Formula  System  Functional  Remark  Result
amorphous SiO2 with 4.1 OH per nm²  reaction O-H* + ZrCp(NMe2)3 → O-Zr(C5H5)(NMe2)2* + HNMe2 (with further changes of bonds; ZrCp(NMe2)3 = (cyclopentadienyl)tris(dimethylamido)zirconium), 1.45 nm² cell, gas at 10 Pa  transition-state theory on rev-vdW-DF2//r2SCAN+rVV10  this method missed its lab check on sticking probabilities; an upper limit; no saddle was found; one patch of a glass that a learned potential made; the slab has a lower form  log10 of the reaction probability at 250 °C 0.0
the gas-phase oxidative addition Ru(CH2CHCHCH2)(CO)2 + SiH2Cl2 → RuH(CH2CHCHCH2)(SiHCl2)(CO)2  -  transition-state theory with Eckart tunneling on ωB97M-V//ωB97X-D3(BJ)  this method missed its lab check on rates; a far lower saddle may exist; may be far slower at low pressure  high-pressure-limit log₁₀(reaction efficiency per collision) at 100 °C -8.3; high-pressure-limit log₁₀(reaction efficiency per collision) at 200 °C -7.8; high-pressure-limit log₁₀(reaction efficiency per collision) at 300 °C -7.4; high-pressure-limit log₁₀(reaction efficiency per collision) at 400 °C -7.1
the gas-phase abstraction Pt(MeCp)(CH3)3 + H → Pt(cyclo[C(CH2)CHCHCHCH])(CH3)3 + H2  -  transition-state theory with Eckart tunneling on ωB97M-V//ωB97X-D3(BJ)  not checked against measurements  high-pressure-limit log₁₀(reaction efficiency per collision) at 100 °C -5.9; high-pressure-limit log₁₀(reaction efficiency per collision) at 200 °C -5.2; high-pressure-limit log₁₀(reaction efficiency per collision) at 300 °C -4.7; high-pressure-limit log₁₀(reaction efficiency per collision) at 400 °C -4.3
gas-phase oxygen transfer RhCp + N2O → RhOCp + N2  -  transition-state theory with Eckart tunneling on ωB97M-V//ωB97X-D3(BJ)  this method missed its lab check on rates; needs a change of spin, so may be far slower; overstated, as the saddle lies below the reactants  common logarithm of the high-pressure-limit reaction probability per collision at 100 °C on the triplet potential energy surface -0.3; common logarithm of the high-pressure-limit reaction probability per collision at 200 °C on the triplet potential energy surface -0.8; common logarithm of the high-pressure-limit reaction probability per collision at 300 °C on the triplet potential energy surface -1.2; common logarithm of the high-pressure-limit reaction probability per collision at 400 °C on the triplet potential energy surface -1.5
the gas-phase protolysis SiHCl3 + N2H4 → SiCl3NHNH2 + H2  -  transition-state theory with Eckart tunneling on ωB97M-V//ωB97X-D3(BJ)  this method missed its lab check on rates  high-pressure-limit log₁₀(reaction efficiency per collision) at 100 °C -23.5; high-pressure-limit log₁₀(reaction efficiency per collision) at 200 °C -19.8; high-pressure-limit log₁₀(reaction efficiency per collision) at 300 °C -17.3; high-pressure-limit log₁₀(reaction efficiency per collision) at 400 °C -15.4
bare Mo(110) slab  reaction [C5H14NSi]* + GaCl3 → Cl* + [C5H14NSi]GaCl2* at a full inhibitor layer of (dimethylamino)trimethylsilane (bound by SiMe3(NMe2) → SiC5H14N* + ½ H2; 2.0 per nm²), cell footprint 1.54 nm², gas pressure set to 10 Pa  transition-state theory on optB88-vdW//r2SCAN+rVV10  not checked against measurements; an upper limit; with estimated vibrations  log10 of the reaction probability at 250 °C 0.0
amorphous Si$_{3}$N$_{4}$ surface with 4.3 NH$_{2}$ nm⁻² and 4.3 NH nm⁻²  reaction Mo(C6H6)2 → Mo(C6H6)* + C6H6, cell footprint 1.16 nm², gas pressure set to 10 Pa  transition-state theory on optB88-vdW//r2SCAN+rVV10  r2SCAN+rVV10 missed its lab check on sticking probabilities; a lower path may exist; a structure isn't fully relaxed; its edge-sharing tetrahedra may be unusually reactive; one patch of a glass that a learned potential made; the saddle may be that of another motion; the slab has a lower form  log10 of the reaction probability at 250 °C -15.0
exchange reaction Rh(CH$_{2}$CHCH$_{2}$)$_{3}$(g) + BH$_{3}$(g) → RhH(CH$_{2}$CHCH$_{2}$)$_{2}$(g) + BH$_{2}$CH$_{2}$CHCH$_{2}$(g)  -  transition-state theory with Eckart tunneling on ωB97M-V//ωB97X-D3(BJ)  not checked against measurements; a lower saddle may exist; overstated, as the saddle lies below the reactants  high-pressure-limit log₁₀(reaction efficiency per collision) at 100 °C -7.0; high-pressure-limit log₁₀(reaction efficiency per collision) at 200 °C -6.6; high-pressure-limit log₁₀(reaction efficiency per collision) at 300 °C -6.3; high-pressure-limit log₁₀(reaction efficiency per collision) at 400 °C -6.1
gas-phase reaction Mo(cyclo[CH2CHCHCHCHCHCH])(CO)2 + cyclo[NHSiH2NHSiH2] → MoH(cyclo[CH2CHCHCHCHCHCH])(cyclo[NSiH2NHSiH2])(CO)2  second reactant: a molecular model of a silazane ring of two Si; surface modeled: silicon nitride  transition-state theory with Eckart tunneling on ωB97M-V//ωB97X-D3(BJ)  not checked against measurements; a structure keeps a stray imaginary mode  high-pressure-limit log₁₀(reaction efficiency per collision) at 100 °C -6.9; high-pressure-limit log₁₀(reaction efficiency per collision) at 200 °C -6.7; high-pressure-limit log₁₀(reaction efficiency per collision) at 300 °C -6.6; high-pressure-limit log₁₀(reaction efficiency per collision) at 400 °C -6.5
H + SiCl(CH$_{3}$)$_{3}$ → HCl + Si(CH$_{3}$)$_{3}$ (abstraction, gas phase)  -  transition-state theory with Eckart tunneling on ωB97M-V//ωB97X-D3(BJ)  -  high-pressure-limit log₁₀(reaction efficiency per collision) at 100 °C -14.2; high-pressure-limit log₁₀(reaction efficiency per collision) at 200 °C -11.7; high-pressure-limit log₁₀(reaction efficiency per collision) at 300 °C -10.0; high-pressure-limit log₁₀(reaction efficiency per collision) at 400 °C -8.8
reaction of GeH$_{4}$ with HI to form GeH$_{3}$I and H$_{2}$ in the gas phase  -  transition-state theory with Eckart tunneling on ωB97M-V//ωB97X-D3(BJ)  this method missed its lab check on rates  high-pressure-limit log₁₀(reaction efficiency per collision) at 100 °C -25.8; high-pressure-limit log₁₀(reaction efficiency per collision) at 200 °C -20.9; high-pressure-limit log₁₀(reaction efficiency per collision) at 300 °C -17.6; high-pressure-limit log₁₀(reaction efficiency per collision) at 400 °C -15.2
Al(C$_{2}$H$_{5}$)$_{3}$ + CH$_{3}$ → Al(CH$_{3}$CH)(C$_{2}$H$_{5}$)$_{2}$ + CH$_{4}$ (abstraction, gas phase)  -  transition-state theory with Eckart tunneling on ωB97M-V//ωB97X-D3(BJ)  -  high-pressure-limit log₁₀(reaction efficiency per collision) at 100 °C -7.9; high-pressure-limit log₁₀(reaction efficiency per collision) at 200 °C -7.1; high-pressure-limit log₁₀(reaction efficiency per collision) at 300 °C -6.4; high-pressure-limit log₁₀(reaction efficiency per collision) at 400 °C -6.0
gas-phase oxidative addition of HI to Rh(CH$_{2}$CHCH$_{2}$)(CO)$_{2}$ to form RhH(CH$_{2}$CHCH$_{2}$)I(CO)$_{2}$  -  transition-state theory with Eckart tunneling on ωB97M-V//ωB97X-D3(BJ)  this method missed its lab check on rates; part of the path wasn't followed, so the barrier may be higher; overstated, as the saddle lies below the reactants; may be far slower at low pressure  high-pressure-limit log₁₀(reaction efficiency per collision) at 100 °C -4.8; high-pressure-limit log₁₀(reaction efficiency per collision) at 200 °C -4.7; high-pressure-limit log₁₀(reaction efficiency per collision) at 300 °C -4.6; high-pressure-limit log₁₀(reaction efficiency per collision) at 400 °C -4.6
clean TiN(100) surface  reaction C5H7O2* + H2O → Hacac + OH* at a full inhibitor layer of acetylacetone (enol) (bound by Hacac → C5H7O2* + ½ H2; 3.4 per nm²), cell footprint 1.78 nm², gas pressure set to 10 Pa  transition-state theory on optB88-vdW//r2SCAN+rVV10  r2SCAN+rVV10 missed its lab check on layers' densities and losses; no saddle was found  log10 of the reaction probability at 250 °C -6.1
gas-phase reaction Hf(CH3)2Cp2 + cyclo[OSiH2OSiH2OSiH2OSiH2] → Hf(OSiH2OSiH2OSiH2OSiH2CH3)(CH3)Cp2  second reactant: a molecular model of a siloxane ring of four Si; surface modeled: silica  transition-state theory with Eckart tunneling on ωB97M-V//ωB97X-D3(BJ)  not checked against measurements  high-pressure-limit log₁₀(reaction efficiency per collision) at 100 °C -18.5; high-pressure-limit log₁₀(reaction efficiency per collision) at 200 °C -16.4; high-pressure-limit log₁₀(reaction efficiency per collision) at 300 °C -15.1; high-pressure-limit log₁₀(reaction efficiency per collision) at 400 °C -14.1
the gas-phase ligand exchange Ti(N(CH3)2)4 + SiH2Cl2 → Ti(N(CH3)2)3Cl + SiH2ClN(CH3)2  -  transition-state theory with Eckart tunneling on ωB97M-V//ωB97X-D3(BJ)  not checked against measurements; overstated, as the saddle lies below the reactants  high-pressure-limit log₁₀(reaction efficiency per collision) at 100 °C -7.9; high-pressure-limit log₁₀(reaction efficiency per collision) at 200 °C -7.8; high-pressure-limit log₁₀(reaction efficiency per collision) at 300 °C -7.7; high-pressure-limit log₁₀(reaction efficiency per collision) at 400 °C -7.6